With r²SCAN, we obtain for Y2Fe3Al (space group #166) a G of 56 GPa and a Young modulus of 137 GPa.

With r²SCAN, we obtain for Ta2H3 (space group R-3c) a G of 71 GPa and a Young modulus of 192 GPa.

With r2SCAN+rVV10, we obtain for BeAlAsPo (space group R3m) a G of 39 GPa and a Young modulus of 97 GPa.

Calculations on BeGeN2 (space group #115) with r2SCAN+rVV10 yield a G of 159 GPa and a Young modulus of 384 GPa.

Calculations on ordered Mg0.5Zn0.5Cu (space group #225) with r²SCAN yield a G of 40 GPa and a Young modulus of 105 GPa.

With PBEsol, we obtain for W4Mo2O15F3 (space group P-3m1) a G of 85 GPa and a Young modulus of 220 GPa.

Calculations on NaAg3Ti2Se6 (space group #1) with r2SCAN+rVV10 yield a G of 16 GPa and a Young modulus of 44 GPa.

Calculations on Ca2Zr7O16 (space group #148) with r²SCAN yield a G of 92 GPa and a Young modulus of 237 GPa.